- indium gallium oxide (amorphous, 1 In per 5 Ga), metal with a share of the trapped electrons at interstitial H (charge -1; with two electrons trapped on metals): HSE06 on r2SCAN geometries (remark: such values missed their lab check; a learned potential made the glass; some sites include a lasting rearrangement of the glass; most sites are probably less stable than at charge +1) mean abs(C_Q) of ⁷¹Ga for 5 sites with Ga as that atom 25.4 MHz, minimum absolute ⁷¹Ga quadrupolar coupling constant C_Q among 5 sites where that atom is Ga 19.5 MHz, magnitude of the strongest ⁷¹Ga NMR quadrupolar coupling C_Q among 5 such Ga sites 34.1 MHz, standard deviation (1σ) of the magnitude of the ⁷¹Ga quadrupolar coupling constant C_Q over 5 sites where that atom is Ga 5.4 MHz